Simulation summary

aqueous-phase reaction of H3PO4, aided by H3O⁺, with the silicon nitride model compound Si(NH2)3-NH2 to break the Si–N bond, 3 additional explicit water molecules, 1 M preassociated etchant, associative pathway by r²SCAN-D4/SMD//B3LYP-D4 (remark: this method missed its lab check; in ωB97M-V/SMD it lies below a neighboring minimum, so is no barrier from that side) → free energy of TS4 (2 hydrogen transfers) relative to the isolated reactants at 25 °C -160.1 kJ mol⁻¹
V_O with 2 added H near the a-Al2O3/a-InGaZnO4 interface, 0.6 Å from interface 1 on the amorphous Al2O3 side by r2SCAN (remark: one site in one model; the passivant doesn't stay bonded at the defect; this method missed its lab check) → O-H bond distance, charge state +4 0.981 Å, harmonic wavenumber of the O-H stretching vibration for charge state +4 3434 cm^-1, anharmonic O–H stretching frequency, charge state +4 3187 cm^-1, harmonic O-D stretch wavenumber at charge state +4 2500 cm^-1, anharmonic O-deuterium stretching vibrational frequency in the +4 charge state 2369 cm^-1
reaction Ti(N(CH3)2)2* → Ti(CH3NCH2)(N(CH3)2)* + H* on N/Ti-terminated TiN(100) by harmonic transition-state theory on r²SCAN+rVV10//rev-vdW-DF2 (remark: the same calculation in rev-vdW-DF2 missed its lab check on barriers; the barrier may be too low, as DFT didn't follow the whole path) → log10(k_1/s⁻¹), forward step, T = 200 °C 9.2, log10(k_1/s⁻¹), forward step, T = 300 °C 9.8, log10(k_1/s⁻¹), forward step, T = 400 °C 10.2, base-10 logarithm of the per-site reverse rate constant in s⁻¹ at 300 °C and unit coverages 12.6
amorphous Al2O3 with 7.2 OH groups/nm², C atom (in CHO2; bonded to H and 2 O) of reacted HCOOH (split into CHO2 (on Al) and H (on O)), at a coverage of 0.90/nm² by r²SCAN on r²SCAN+rVV10 geometries (remark: one small patch, and a learned potential made the glass; the surface is metastable, as it has a lower form; other products may be lower; less sure, as electrons probably drifted into a level that the hole pulls down) → QTAIM charge of C in the presence of the core hole, including the hole's charge 0.55 e, ΔN_Bader of the adsorbate (core-hole state minus ground state, overestimates charge transfer) 0.25
SiH3(NMe2) adsorbed on bare rutile SnO2(110), molecularly adsorbed at 0.78 per nm² by RPBE-D3//r²SCAN+rVV10 (remark: not checked against measurements; depends on the slab's thickness; at best metastable, as a reacted form is lower in r2SCAN+rVV10) → energy of adsorption, negative when adsorption is favorable -1.36 eV
gas-phase ion-pair formation e⁻ + SbH2(NEtMe) → SbH2⁻ + NEtMe⁺ (rearranged) + e⁻ by B2GP-PLYP-D3(BJ)//ωB97X-D3(BJ) (remark: not checked against measurements) → thermochemical threshold at 0 K 5.96 eV
dried amorphous SiO2 surface with strained, exposed Si and a free OH density of 1.4 nm⁻², surface Si atom (bonded to 3 O, and to O of the adsorbate; 1.5 Å below the adsorbate-free surface's top heavy atom) beside reacted MeSO3H (split into CH3O3S (on Si) and H (on O)), at a coverage of 0.69/nm² by r²SCAN+rVV10 (remark: one small patch, and a learned potential made the glass; the surface is metastable, as it has a lower form; other products may be lower) → smallest bond length d(Si–O) 1.60 Å, longest Si–O bond 1.62 Å, Si–O bond length to the adsorbate 1.67 Å
*CH3CCH → *CH2CCH + *H over Cu(111) by harmonic transition-state theory on rev-vdW-DF2 (remark: this method missed its lab check on barriers) → log10(k_1/s⁻¹), forward step, T = 200 °C -0.6, log10(k_1/s⁻¹), forward step, T = 300 °C 1.7, log10(k_1/s⁻¹), forward step, T = 400 °C 3.4, base-10 logarithm of the per-site reverse rate constant in s⁻¹ at 300 °C and unit coverages 7.1, log10 of the reactive uptake coefficient per gas-surface collision at T = 300 °C -3.5
[Mn(HO2)2(H2O)4](aq) + HO2⁻(aq) ⇌ [Mn(HO2)3(H2O)3]⁻(aq) + H2O, ligand, in any protonation state: peroxide by PBE0-D3(BJ)/SMD//B3LYP-D4 with 12 explicit outer waters (remark: the same calculation in ωB97M-V/SMD missed its lab check; the method's mean absolute error on like measurements is 2.2 log units) → common logarithm of the equilibrium binding constant at 25 °C 1.5
In-Ga-Zn oxide (amorphous, 1:3:2 metal atomic ratio), O atom (bonded to 2 Ga and 1 Zn; 2.63 Å from the defect) at an O vacancy holding one H (charge -1; as H on metal; the missing O was bonded to 1 In, 1 Ga and 1 Zn; nearest metals Zn at 1.5 Å, Ga at 1.6 Å, In at 2.4 Å, Ga at 3.1 Å and Zn at 3.3 Å) by r2SCAN (remark: not checked against measurements; a learned potential made the glass; the structure isn't a minimum in HSE06; metals trap two of the electrons, and in HSE06 such forms are almost never as stable as charge +1; without the cell's charged background, about 0.2 eV higher per unit of positive charge; with the core hole its sign may differ) → initial-state O 1s binding energy relative to the average for oxygen in the defect-free film -0.47 eV, initial-state ΔBE(O 1s) vs. the same atom without the defect -0.20 eV
amorphous InGaZnO4 of low density (4.75 g/cm³), O atom (bonded to 2 In and 1 Zn at 1.89 to 2.10 Å), defect-free, quenched sample 2 by HSE06 on r²SCAN geometries (remark: such values missed their lab check; a learned potential made the glass) → nuclear quadrupole coupling constant C_Q of ¹⁷O 3.11 MHz
SiH2N(CH3)2_ad → SiHN(CH3)2_ad + H_ad on the (010) facet of ScSi terminated by both Sc and Si (axis lengths c < a < b) by harmonic transition-state theory on rev-vdW-DF2 (remark: this method missed its lab check on barriers; the program warned about an electronic state) → log10(k_1/s⁻¹), forward step, T = 200 °C 10.2, log10(k_1/s⁻¹), forward step, T = 300 °C 10.5, log10(k_1/s⁻¹), forward step, T = 400 °C 10.7, base-10 logarithm of the per-site reverse rate constant in s⁻¹ at 300 °C and unit coverages 8.5
an isolated pair of neutral O and S atoms, lowest electronic state found, classical scattering by the repulsive part of the potential, by centre-of-mass energy by scalar-relativistic MP2 (remark: not checked against measurements) → σ_m at 100 eV 1.99 Å², σ_m at 300 eV 1.17 Å², σ_m at 1000 eV 0.483 Å², σ_m at 3000 eV 0.192 Å²
an O vacancy near the interface of SiO2 on Si0.5Ge0.5(001) strained to Si, 2.7 Å into the amorphous SiO2 from interface 1, at a site bonded to 2 Si, Fermi level at the VBM of Si0.5Ge0.5, against O2 molecules by r2SCAN (remark: one site in one model; not converged with the cell's size; not checked against measurements) → defect formation energy E_f for q = +2 9.87 eV
a 3-atom Mg cluster on graphene, unreacted with the surface by r²SCAN+rVV10 (remark: this method missed its lab check; the heaped form may be barely stable, or a saddle) → energy of the heaped or upright form less the flat-lying form 0.12 eV
hydroxylated (-111) surface of monoclinic ZrO2, with 4.5 bridging OH groups per nm², HfCl4 adsorbed on a full inhibitor layer of trimethoxy(propyl)silane (bound by Si(nPr)(OMe)3 + H* → SiC5H13O2* + CH4O; 2.3 per nm²), 1.33 nm² supercell by transition-state theory on optB88-vdW//r²SCAN+rVV10 (remark: not checked against measurements; with estimated vibrations) → decadic logarithm of the molecular desorption rate constant in s⁻¹ at 150 °C 12.4
SiGe (F-43m) with B on 0.926% of the Ge sites (2.2×10²⁰ cm⁻³), ordered alloy, periodic array of neutral dopants, at the undoped r2SCAN lattice, no spin-orbit coupling by TASK on r²SCAN geometries (remark: not checked against measurements) → v_doped/v_undoped (band velocity at the Fermi surface, supercell folding corrected) 0.99, unfolded spectral weight at the Fermi wave vector k_F 99 %, proportion of the band's wavefunction weight on B sites at E = E_F 0.6 %, replaced-atom character of the undoped band at the Fermi surface 0.6 %
amorphous In-Ga-Zn oxide (In:Ga:Zn = 5:1:6), Zn atom (bonded to 4 O; 3.64 Å from the defect) at an O vacancy holding one H (charge +1; as H on metal; the missing O was bonded to 1 In, 1 Ga and 1 Zn; nearest metals Ga at 1.8 Å, Zn at 2.0 Å, In at 2.5 Å, Zn at 3.3 Å and In at 3.8 Å) by LAK on r²SCAN geometries (remark: such values missed their lab check; a learned potential made the glass; the sign means little, as η is near 1) → nuclear quadrupole coupling constant C_Q of ⁶⁷Zn 21.5 MHz
the gas-phase ion-pair formation e⁻ + CoCp(N2) → Co(N2)⁺ + Cp⁻ + e⁻ by r²SCAN-D4//ωB97X-D3(BJ) (remark: not checked against measurements) → thermochemical threshold at 0 K 9.30 eV
baddeleyite-type HfO2, N_O–N_O pair, charge -1, spin 1/2, on the O site with 4 Hf at a mean 2.20 Å and the O site with 4 Hf at a mean 2.20 Å, about Ci symmetry, nucleus: O with 3 Hf at 2.04 to 2.12 Å, 4.29 Å from the atom with the most spin, mean of 2 alike by PBEsol on HSE06 geometries (remark: this charge is never the stable one) → isotropic hyperfine parameter a for ¹⁷O -2.16 MHz, axial component of the ¹⁷O hyperfine tensor, (A∥ − A_iso)/2 -0.98 MHz, e²qQ/h for ¹⁷O -0.69 MHz, atomic spin population (Voronoi partitioning) 0.006 electrons
anatase cell of 8 TiO2 units in which calcium replaces 2 of the titanium atoms and 2 oxygen atoms are missing, most stable of the configurations tested, unstressed P-1 structure, axes as in ideal anatase with a ≤ b, single-domain constant-strain values at 0 K by LDA (remark: the same calculation in r2SCAN+rVV10 missed its lab check; the anatase cell is probably only metastable; the anatase cell is partly reconstructed) → lowest principal static k-value 10.7, middle eigenvalue of ε_static 12.6, maximum static dielectric eigenvalue ε_max 16.0
Cl-substituted Si(100)-(2×1):OH,H (3.4 Cl/nm² replacing OH, originally one OH and one H per dimer with every OH on the same side of the row), recoil ejection of Cl from the surface, Cl knocked outward at 0° to the surface normal, no atom higher, 1 Cl-Si bond to the substrate, 1.18 nm² supercell at 0 K by r²SCAN molecular dynamics (remark: this method missed its lab check on differences between elements' cohesive energies; from the kinematics of one elastic head-on hit from behind, so not a sputtering threshold) → He ion energy at which the maximum energy transfer equals the threshold recoil energy 13.6 eV, Ne ion energy at which the maximum energy transfer equals the threshold recoil energy 5.38 eV, Ar ion energy at which the maximum energy transfer equals the threshold recoil energy 4.99 eV, Kr ion energy at which the maximum energy transfer equals the threshold recoil energy 5.95 eV, Xe ion energy at which the maximum energy transfer equals the threshold recoil energy 7.43 eV, threshold electron energy for knock-on ejection 74.9 keV
InAs (F-43m) with Cd on 3.7% of the In sites (6.6×10²⁰ cm⁻³), periodic array of neutral dopants, at the undoped r2SCAN+rVV10 lattice, no spin-orbit coupling by TASK on r²SCAN geometries (remark: the same calculation in HSE06 missed its lab check) → band-filling shift of the absorption edge for as many holes in the rigid bands of the dopant-free host 0.403 eV, optical effective mass m*_opt (undoped host, rigid bands, same hole concentration) 0.464 m_e, unscreened ħω_p (undoped host, rigid bands, same hole concentration) 1.40 eV
gas-phase reaction Mo(N(CH3)2)4 → Mo(N(CH3)2)3(CH3N) + CH3 by r²SCAN+rVV10//PBE0-D3(BJ) (remark: not checked against measurements) → reaction enthalpy at 298 K 141.8 kJ mol⁻¹
Gd replacing Ga at the 180° (10-10) DW in wurtzite-phase GaN, inversion boundary IDB* with zigzag structure, defect with q = 0, periodic wall area 99 Å² per defect by PBEsol on r²SCAN+rVV10 geometries (remark: not checked against measurements) → defect binding energy at the domain wall, where positive values favour binding 0.120 eV, magnitude of ΔE between the domains on either side of the wall 0.000 eV
cubic Ta (space group Im-3m, cubic), pulled along [111] under a steady isostatic pressure of 4 GPa, otherwise free to deform, stress and strain zeroed after pressurization by r2SCAN (remark: the structure may change to another form before the highest stress; past the first instability in r2SCAN) → spacing of the Ta-Ta neighbours stretched most by the load at 37.5% strain in tension 3.908 Å, spacing of the Ta-Ta neighbours stretched most by the load at 40% strain in tension 3.979 Å, spacing of the Ta-Ta neighbours stretched most by the load at 42.5% strain in tension 4.050 Å
bulk ZnO (space group P63mc), etch reaction ZnO(s) + 2 HCl(g) + en(g) → ZnCl2(en)(g) + H2O(g) (en = ethylenediamine) by ωB97M-V//r²SCAN+rVV10 (remark: only r2SCAN+rVV10 has a lab check's verdict) → energy of the overall reaction per atom removed -1.69 eV
the reaction cyclo[C(CH2CH3)(O)CCCCH]* → CH3CH2C(C)(O)CHCC* on Ru(10-15) by rev-vdW-DF2 (remark: this method missed its lab check; the barrier may be too low, as DFT didn't follow the whole path) → E_a from the adsorbed reactant 0.27 eV
wurtzite AlN with B on 16.7% of the cation sites, with the dopants filling adjacent basal planes in turn, stress-free, Al40B8N48 cell, single domain by r²SCAN+rVV10 (remark: not checked against measurements) → 33 component of the piezoelectric stress tensor e 1.59 C/m2, 31 component of the piezoelectric stress tensor e -0.41 C/m2, 15 component of the piezoelectric stress tensor e -0.32 C/m2, effective piezoelectric stress coefficient e31,f of a clamped film -0.86 C/m2
gaseous BH2(NH3), name: amminedihydridoboron by ωB97M-V//ωB97X-D3(BJ) → B 2p character of the vertically ionized orbital 82 %, B 2s character of the vertically ionized orbital 6 %, H 1s character of the vertically ionized orbital 5 %, contribution from outside the free atoms' occupied shells to the orbital emptied by vertical ionisation 6 %, r_rms of the orbital vacated on vertical ionisation 1.5 Å
Ce-doped polar orthorhombic HfO2 (Pca2₁) with Ce on 12.5% of cation sites, (111) film, -2% biaxial strain, one Hf28Ce4O64 SQS by r²SCAN+rVV10 → calculated density 10.219 g/cc, effective frequency of the polar phonons 303 cm^-1
reaction Mo(CO)5(PH3)(g) + e⁻ → Mo(CO)4(PH3)(g) + CO⁺(g) + 2e⁻ by r²SCAN-D4//ωB97X-D3(BJ) (remark: not checked against measurements) → thermochemical threshold at 0 K 15.61 eV